Relaxed structures from a DFT study of Au on Mo's site at the ⟨100⟩ edge dislocation in Mo (Im-3m)

They can include metastable forms and reference structures, such as a clean host or a free molecule. Learned potentials proposed many of the starting structures, and made any amorphous part.

The defect in the dipole's cell (AuMo587), relaxed in PBEsol with the first 376 atoms held:
588
Lattice="33.1361 0 0 0.0801 30.9729 2.2131 0 0 8.8525" pbc="T T T"
Mo 2.434 0.115 2.214
Mo 15.677 0.063 2.215
Mo 5.752 0.269 2.214
Mo 12.323 0.321 2.215
Mo 9.05 0.395 2.215
Mo 20.755 1.873 2.214
Mo 27.247 1.895 2.215
Mo 30.522 2.029 2.214
Mo 17.471 2.063 2.214
Mo 0.67 2.172 2.214
Mo 3.99 2.324 2.214
Mo 14.122 2.3 2.215
Mo 7.349 2.524 2.214
Mo 10.694 2.629 2.215
Mo 22.416 4.029 2.215
Mo 25.617 4.036 2.215
Mo 19.206 4.133 2.215
Mo 28.83 4.128 2.214
Mo 15.973 4.303 2.215
Mo 32.056 4.253 2.214
Mo 2.166 4.386 2.214
Mo 5.458 4.538 2.214
Mo 12.685 4.525 2.216
Mo 8.857 4.796 2.215
Mo 24.039 6.228 2.215
Mo 20.884 6.273 2.215
Mo 27.196 6.273 2.215
Mo 17.724 6.394 2.215
Mo 30.359 6.372 2.214
Mo 0.39 6.494 2.215
Mo 3.573 6.622 2.215
Mo 11.289 6.626 2.218
Mo 14.548 6.554 2.215
Mo 6.757 6.777 2.215
Mo 19.416 8.543 2.215
Mo 22.511 8.459 2.215
Mo 25.614 8.457 2.215
Mo 28.721 8.528 2.214
Mo 31.82 8.642 2.214
Mo 16.344 8.687 2.215
Mo 1.76 8.773 2.214
Mo 13.34 8.846 2.216
Mo 4.787 8.926 2.214
Mo 7.712 9.121 2.216
Mo 10.466 9.086 2.216
Mo 21.018 10.728 2.215
Mo 24.078 10.677 2.214
Mo 27.144 10.715 2.214
Mo 30.202 10.817 2.214
Mo 17.98 10.856 2.215
Mo 0.104 10.951 2.214
Mo 14.979 11.032 2.215
Mo 3.113 11.105 2.214
Mo 12.019 11.245 2.215
Mo 6.087 11.284 2.215
Mo 9.059 11.44 2.216
Mo 28.644 13.005 2.214
Mo 31.664 13.139 2.214
Mo 1.531 13.295 2.214
Mo 13.554 13.409 2.215
Mo 4.524 13.46 2.214
Mo 7.526 13.598 2.215
Mo 10.556 13.59 2.215
Mo 33.128 15.487 2.214
Mo 2.993 15.645 2.214
Mo 6.005 15.781 2.215
Mo 9.036 15.83 2.215
Mo 12.066 15.757 2.214
Mo 1.456 17.835 2.215
Mo 4.477 17.969 2.215
Mo 10.555 18.044 2.214
Mo 7.514 18.054 2.215
Mo 2.918 20.157 2.215
Mo 5.977 20.26 2.215
Mo 9.043 20.297 2.214
Mo 1.3 22.333 2.214
Mo 4.4 22.446 2.214
Mo 7.506 22.517 2.214
Mo 10.61 22.515 2.213
Mo 2.761 24.602 2.214
Mo 5.925 24.702 2.214
Mo 9.081 24.747 2.214
Mo 1.064 26.721 2.214
Mo 4.29 26.847 2.214
Mo 7.504 26.938 2.214
Mo 10.705 26.945 2.214
Mo 32.45 28.802 2.214
Mo 2.599 28.945 2.214
Mo 5.874 29.08 2.214
Mo 12.366 29.101 2.214
Mo 9.124 29.161 2.214
Mo 30.687 30.859 2.214
Mo 0.778 0.038 4.427
Mo 4.091 0.192 4.427
Mo 13.983 0.196 4.428
Mo 7.407 0.346 4.428
Mo 10.68 0.395 4.428
Mo 25.617 1.842 4.427
Mo 19.115 1.961 4.427
Mo 28.881 1.958 4.428
Mo 32.161 2.1 4.427
Mo 2.322 2.247 4.427
Mo 15.801 2.174 4.428
Mo 5.661 2.414 4.427
Mo 12.339 2.514 4.428
Mo 9 2.595 4.428
Mo 24.013 4.018 4.428
Mo 20.811 4.069 4.428
Mo 27.222 4.077 4.428
Mo 17.583 4.215 4.428
Mo 30.44 4.188 4.428
Mo 0.538 4.319 4.428
Mo 14.342 4.405 4.428
Mo 3.791 4.456 4.427
Mo 7.144 4.661 4.428
Mo 10.455 4.899 4.429
Mo 22.459 6.238 4.428
Mo 25.615 6.241 4.428
Mo 19.301 6.326 4.428
Mo 28.774 6.317 4.427
Mo 31.938 6.432 4.428
Mo 16.128 6.475 4.428
Mo 1.97 6.557 4.427
Mo 12.932 6.615 4.43
Mo 5.148 6.69 4.428
Mo 8.415 6.878 4.427
Mo 24.06 8.447 4.428
Mo 20.96 8.493 4.428
Mo 27.167 8.486 4.428
Mo 17.872 8.609 4.428
Mo 30.271 8.582 4.427
Mo 0.225 8.705 4.427
Mo 3.281 8.844 4.428
Mo 14.824 8.769 4.429
Mo 11.86 8.926 4.429
Mo 6.259 9.002 4.428
Mo 9.098 9.301 4.43
Mo 22.546 10.692 4.428
Mo 25.611 10.685 4.427
Mo 19.496 10.786 4.428
Mo 28.675 10.76 4.427
Mo 16.474 10.94 4.428
Mo 31.725 10.88 4.427
Mo 1.613 11.026 4.427
Mo 13.495 11.123 4.428
Mo 4.602 11.191 4.428
Mo 7.555 11.398 4.428
Mo 10.557 11.389 4.429
Mo 30.156 13.068 4.427
Mo 0.031 13.216 4.427
Mo 15.046 13.31 4.428
Mo 3.028 13.378 4.427
Mo 6.022 13.54 4.428
Mo 12.062 13.508 4.428
Mo 9.043 13.622 4.428
Mo 31.628 15.407 4.428
Mo 1.492 15.567 4.427
Mo 4.498 15.715 4.428
Mo 13.567 15.676 4.427
Mo 7.518 15.821 4.428
Mo 10.553 15.811 4.428
Mo 33.089 17.759 4.428
Mo 2.965 17.906 4.428
Mo 5.994 18.022 4.428
Mo 12.071 18.002 4.427
Mo 9.035 18.062 4.428
Mo 1.396 20.094 4.428
Mo 4.446 20.214 4.428
Mo 7.51 20.289 4.427
Mo 10.575 20.283 4.427
Mo 2.85 22.392 4.428
Mo 5.954 22.488 4.427
Mo 9.06 22.527 4.427
Mo 1.182 24.542 4.427
Mo 4.346 24.657 4.427
Mo 7.506 24.734 4.427
Mo 10.661 24.736 4.427
Mo 32.583 26.655 4.427
Mo 2.68 26.786 4.427
Mo 5.898 26.898 4.427
Mo 12.31 26.905 4.427
Mo 9.107 26.956 4.427
Mo 0.96 28.874 4.427
Mo 4.24 29.016 4.427
Mo 14.005 29.014 4.428
Mo 7.503 29.132 4.427
Mo 10.745 29.151 4.428
Mo 32.342 30.936 4.427
Mo 2.434 0.115 6.641
Mo 15.677 0.063 6.641
Mo 5.753 0.269 6.64
Mo 12.323 0.321 6.641
Mo 9.05 0.395 6.641
Mo 20.755 1.873 6.64
Mo 27.247 1.895 6.641
Mo 30.522 2.029 6.641
Mo 17.471 2.063 6.641
Mo 0.67 2.172 6.641
Mo 3.99 2.324 6.64
Mo 14.122 2.3 6.641
Mo 7.349 2.524 6.641
Mo 10.694 2.629 6.641
Mo 22.416 4.029 6.641
Mo 25.617 4.036 6.641
Mo 19.206 4.133 6.641
Mo 28.83 4.128 6.641
Mo 15.973 4.303 6.641
Mo 32.056 4.253 6.641
Mo 2.166 4.386 6.641
Mo 5.458 4.538 6.64
Mo 12.685 4.525 6.642
Mo 8.857 4.797 6.641
Mo 24.039 6.228 6.641
Mo 20.884 6.273 6.641
Mo 27.196 6.273 6.641
Mo 17.724 6.394 6.641
Mo 30.359 6.372 6.64
Mo 0.39 6.494 6.641
Mo 3.573 6.622 6.641
Mo 11.289 6.626 6.643
Mo 14.548 6.554 6.642
Mo 6.757 6.777 6.641
Mo 19.416 8.543 6.641
Mo 22.511 8.459 6.641
Mo 25.614 8.457 6.641
Mo 28.721 8.528 6.641
Mo 31.82 8.642 6.64
Mo 16.344 8.687 6.642
Mo 1.76 8.773 6.64
Mo 13.34 8.846 6.643
Mo 4.787 8.926 6.641
Mo 7.712 9.121 6.642
Mo 10.466 9.086 6.643
Mo 21.018 10.728 6.641
Mo 24.078 10.677 6.641
Mo 27.144 10.715 6.64
Mo 30.202 10.817 6.64
Mo 17.98 10.856 6.641
Mo 0.104 10.951 6.64
Mo 14.979 11.032 6.641
Mo 3.113 11.105 6.64
Mo 12.019 11.245 6.641
Mo 6.087 11.284 6.641
Mo 9.059 11.44 6.642
Mo 28.644 13.005 6.64
Mo 31.664 13.139 6.64
Mo 1.531 13.295 6.64
Mo 13.554 13.409 6.641
Mo 4.524 13.46 6.64
Mo 7.526 13.598 6.641
Mo 10.556 13.59 6.641
Mo 33.128 15.487 6.64
Mo 2.993 15.645 6.641
Mo 6.005 15.781 6.641
Mo 9.036 15.83 6.641
Mo 12.066 15.757 6.641
Mo 1.456 17.835 6.641
Mo 4.477 17.969 6.641
Mo 10.555 18.044 6.64
Mo 7.514 18.054 6.641
Mo 2.918 20.157 6.641
Mo 5.977 20.26 6.641
Mo 9.043 20.297 6.64
Mo 1.3 22.333 6.641
Mo 4.4 22.446 6.641
Mo 7.506 22.517 6.64
Mo 10.61 22.515 6.64
Mo 2.761 24.602 6.641
Mo 5.925 24.702 6.64
Mo 9.081 24.747 6.64
Mo 1.064 26.721 6.64
Mo 4.29 26.847 6.64
Mo 7.504 26.938 6.64
Mo 10.705 26.945 6.64
Mo 32.45 28.802 6.641
Mo 2.599 28.945 6.64
Mo 5.874 29.08 6.64
Mo 12.366 29.101 6.641
Mo 9.124 29.161 6.64
Mo 30.687 30.859 6.641
Mo 0.778 0.038 8.854
Mo 4.091 0.192 8.854
Mo 13.983 0.196 8.854
Mo 7.407 0.346 8.854
Mo 10.68 0.395 8.855
Mo 25.617 1.842 8.854
Mo 19.115 1.961 8.854
Mo 28.881 1.958 8.855
Mo 32.161 2.1 8.854
Mo 2.322 2.247 8.854
Mo 15.801 2.174 8.855
Mo 5.661 2.414 8.854
Mo 12.339 2.514 8.855
Mo 9 2.595 8.855
Mo 24.013 4.018 8.855
Mo 20.811 4.069 8.854
Mo 27.222 4.077 8.854
Mo 17.583 4.215 8.854
Mo 30.44 4.188 8.854
Mo 0.538 4.319 8.854
Mo 14.341 4.405 8.855
Mo 3.791 4.456 8.854
Mo 7.144 4.661 8.855
Mo 10.456 4.897 8.856
Mo 22.459 6.238 8.855
Mo 25.615 6.241 8.855
Mo 19.301 6.326 8.855
Mo 28.774 6.317 8.854
Mo 31.938 6.432 8.855
Mo 16.128 6.475 8.855
Mo 1.97 6.557 8.854
Mo 12.932 6.615 8.857
Mo 5.148 6.69 8.855
Mo 8.415 6.878 8.854
Mo 24.06 8.447 8.855
Mo 20.96 8.493 8.855
Mo 27.167 8.486 8.854
Mo 17.872 8.609 8.855
Mo 30.271 8.582 8.854
Mo 0.225 8.705 8.854
Mo 3.281 8.844 8.854
Mo 14.824 8.769 8.856
Mo 11.86 8.926 8.856
Mo 6.259 9.002 8.855
Mo 9.098 9.301 8.856
Mo 22.546 10.692 8.854
Mo 25.611 10.685 8.854
Mo 19.496 10.786 8.855
Mo 28.675 10.76 8.854
Mo 16.474 10.94 8.855
Mo 31.725 10.88 8.854
Mo 1.613 11.026 8.854
Mo 13.495 11.123 8.855
Mo 4.602 11.192 8.854
Mo 7.555 11.398 8.854
Mo 10.557 11.389 8.855
Mo 30.156 13.068 8.854
Mo 0.031 13.216 8.854
Mo 15.046 13.31 8.855
Mo 3.028 13.378 8.854
Mo 6.022 13.54 8.855
Mo 12.062 13.508 8.855
Mo 9.043 13.622 8.855
Mo 31.628 15.407 8.854
Mo 1.492 15.567 8.854
Mo 4.498 15.715 8.855
Mo 13.567 15.676 8.854
Mo 7.518 15.821 8.855
Mo 10.553 15.811 8.854
Mo 33.089 17.759 8.855
Mo 2.965 17.906 8.854
Mo 5.994 18.022 8.855
Mo 12.071 18.002 8.854
Mo 9.035 18.062 8.854
Mo 1.396 20.094 8.855
Mo 4.446 20.214 8.854
Mo 7.51 20.289 8.854
Mo 10.575 20.283 8.854
Mo 2.85 22.392 8.854
Mo 5.954 22.488 8.854
Mo 9.06 22.527 8.854
Mo 1.182 24.542 8.854
Mo 4.346 24.657 8.854
Mo 7.506 24.734 8.854
Mo 10.661 24.736 8.853
Mo 32.583 26.655 8.854
Mo 2.68 26.786 8.854
Mo 5.898 26.898 8.854
Mo 12.31 26.905 8.854
Mo 9.107 26.956 8.854
Mo 0.96 28.874 8.854
Mo 4.24 29.016 8.854
Mo 14.005 29.014 8.854
Mo 7.503 29.132 8.854
Mo 10.745 29.151 8.854
Mo 32.342 30.936 8.854
Mo 23.996 1.812 2.214
Mo 22.566 12.929 2.214
Mo 25.607 12.92 2.214
Mo 19.539 13.039 2.215
Mo 16.539 13.215 2.215
Mo 24.087 15.14 2.214
Mo 21.055 15.214 2.214
Mo 27.117 15.192 2.214
Mo 30.128 15.331 2.214
Mo 18.054 15.389 2.215
Mo 15.064 15.584 2.214
Mo 22.567 17.372 2.214
Mo 25.588 17.381 2.214
Mo 28.59 17.515 2.215
Mo 19.574 17.573 2.214
Mo 31.586 17.68 2.215
Mo 16.588 17.765 2.214
Mo 13.584 17.937 2.214
Mo 24.037 19.547 2.213
Mo 21.129 19.734 2.214
Mo 27.013 19.703 2.213
Mo 29.997 19.869 2.215
Mo 18.165 19.954 2.214
Mo 33.013 20.022 2.215
Mo 15.152 20.12 2.214
Mo 12.106 20.245 2.214
Mo 25.339 21.863 2.213
Mo 28.308 22.044 2.215
Mo 19.863 22.15 2.212
Au 22.659 22.205 2.213
Mo 31.354 22.198 2.215
Mo 16.808 22.283 2.213
Mo 13.713 22.428 2.214
Mo 26.374 24.187 2.214
Mo 29.552 24.345 2.214
Mo 18.58 24.419 2.214
Mo 32.73 24.478 2.214
Mo 15.401 24.573 2.214
Mo 21.917 24.645 2.212
Mo 12.237 24.699 2.214
Mo 24.4 26.192 2.214
Mo 27.686 26.431 2.215
Mo 20.352 26.522 2.212
Mo 30.961 26.584 2.214
Mo 17.133 26.669 2.214
Mo 13.911 26.837 2.214
Mo 22.446 28.329 2.214
Mo 25.799 28.46 2.214
Mo 18.935 28.7 2.214
Mo 29.14 28.651 2.214
Mo 15.636 28.911 2.214
Mo 20.798 30.646 2.214
Mo 24.071 30.574 2.214
Mo 27.376 30.709 2.214
Mo 17.432 30.916 2.214
Mo 22.375 1.821 4.427
Mo 24.086 12.911 4.427
Mo 21.049 12.971 4.427
Mo 27.127 12.953 4.428
Mo 18.036 13.118 4.429
Mo 22.568 15.157 4.428
Mo 25.605 15.153 4.424
Mo 19.551 15.296 4.424
Mo 28.623 15.26 4.427
Mo 16.56 15.49 4.427
Mo 24.081 17.346 4.427
Mo 27.096 17.439 4.423
Mo 21.06 17.457 4.426
Mo 30.09 17.597 4.427
Mo 18.08 17.67 4.423
Mo 15.088 17.857 4.426
Mo 22.563 19.549 4.438
Mo 25.556 19.583 4.43
Mo 28.511 19.784 4.424
Mo 19.636 19.851 4.426
Mo 31.505 19.948 4.427
Mo 16.654 20.036 4.422
Mo 13.628 20.188 4.426
Mo 23.993 21.657 4.445
Mo 26.838 21.972 4.418
Mo 29.835 22.126 4.426
Mo 18.311 22.21 4.421
Mo 32.894 22.267 4.427
Mo 15.254 22.363 4.425
Mo 12.162 22.479 4.425
Mo 24.73 24.09 4.449
Mo 27.982 24.276 4.427
Mo 20.207 24.379 4.424
Mo 31.153 24.412 4.429
Mo 16.991 24.495 4.422
Mo 13.819 24.644 4.427
Mo 22.684 26.075 4.397
Mo 25.998 26.31 4.435
Mo 29.335 26.514 4.428
Mo 18.751 26.57 4.438
Mo 15.528 26.756 4.428
Mo 24.136 28.383 4.425
Mo 20.78 28.456 4.423
Mo 27.471 28.561 4.428
Mo 30.802 28.726 4.427
Mo 17.302 28.804 4.432
Mo 22.44 30.575 4.425
Mo 25.717 30.629 4.429
Mo 19.137 30.779 4.43
Mo 29.032 30.782 4.429
Mo 21.259 22.026 4.504
Mo 23.996 1.812 6.641
Mo 22.566 12.927 6.641
Mo 25.608 12.92 6.64
Mo 19.539 13.038 6.641
Mo 16.539 13.212 6.641
Mo 24.086 15.139 6.64
Mo 21.054 15.213 6.64
Mo 27.116 15.195 6.64
Mo 30.127 15.331 6.64
Mo 18.054 15.391 6.641
Mo 15.066 15.583 6.64
Mo 22.567 17.378 6.64
Mo 25.595 17.375 6.64
Mo 28.594 17.516 6.641
Mo 19.565 17.56 6.64
Mo 31.587 17.679 6.641
Mo 16.582 17.764 6.64
Mo 13.582 17.935 6.64
Mo 24.065 19.53 6.64
Mo 21.095 19.714 6.64
Mo 27.031 19.69 6.64
Mo 18.145 19.943 6.64
Mo 30.005 19.868 6.641
Mo 33.015 20.022 6.641
Mo 15.144 20.117 6.64
Mo 12.104 20.245 6.64
Mo 25.421 21.848 6.64
Mo 22.656 21.853 6.639
Mo 28.338 22.043 6.641
Mo 19.756 22.13 6.638
Mo 31.36 22.197 6.641
Mo 16.77 22.286 6.639
Mo 13.706 22.428 6.64
Mo 26.369 24.192 6.64
Mo 29.551 24.346 6.64
Mo 18.578 24.422 6.639
Mo 21.848 24.354 6.638
Mo 32.731 24.478 6.64
Mo 15.399 24.576 6.64
Mo 12.237 24.7 6.64
Mo 24.267 26.182 6.64
Mo 27.675 26.435 6.641
Mo 20.454 26.459 6.639
Mo 30.961 26.586 6.641
Mo 17.14 26.668 6.64
Mo 13.912 26.839 6.64
Mo 22.435 28.343 6.64
Mo 25.778 28.45 6.64
Mo 29.138 28.649 6.641
Mo 18.992 28.674 6.64
Mo 15.645 28.91 6.641
Mo 20.8 30.648 6.64
Mo 24.071 30.577 6.64
Mo 27.371 30.705 6.641
Mo 17.443 30.912 6.64
Mo 22.563 19.549 8.841
Mo 23.991 21.659 8.833
Mo 21.256 22.025 8.774
Mo 24.731 24.09 8.834
Mo 25.998 26.31 8.846
Mo 18.751 26.571 8.842
Mo 17.302 28.803 8.848
Mo 22.374 1.821 8.853
Mo 24.087 12.911 8.854
Mo 21.049 12.971 8.854
Mo 27.127 12.953 8.852
Mo 18.036 13.118 8.853
Mo 22.568 15.158 8.853
Mo 25.605 15.153 8.856
Mo 19.552 15.296 8.857
Mo 28.623 15.26 8.853
Mo 16.56 15.49 8.854
Mo 24.081 17.346 8.853
Mo 27.095 17.439 8.857
Mo 21.06 17.457 8.854
Mo 30.091 17.597 8.855
Mo 18.08 17.67 8.858
Mo 15.088 17.857 8.855
Mo 25.556 19.584 8.851
Mo 28.511 19.784 8.857
Mo 19.636 19.85 8.853
Mo 31.505 19.948 8.855
Mo 16.654 20.036 8.858
Mo 13.628 20.188 8.853
Mo 26.837 21.972 8.86
Mo 29.834 22.126 8.855
Mo 18.31 22.21 8.858
Mo 32.894 22.267 8.855
Mo 15.254 22.362 8.855
Mo 12.162 22.479 8.854
Mo 27.982 24.276 8.853
Mo 20.207 24.38 8.853
Mo 31.153 24.413 8.853
Mo 16.991 24.495 8.858
Mo 13.82 24.644 8.852
Mo 22.684 26.076 8.883
Mo 29.335 26.514 8.854
Mo 15.528 26.756 8.853
Mo 24.136 28.382 8.855
Mo 20.78 28.456 8.857
Mo 27.471 28.561 8.854
Mo 30.802 28.726 8.855
Mo 22.44 30.575 8.855
Mo 25.717 30.629 8.852
Mo 19.137 30.78 8.85
Mo 29.032 30.783 8.853
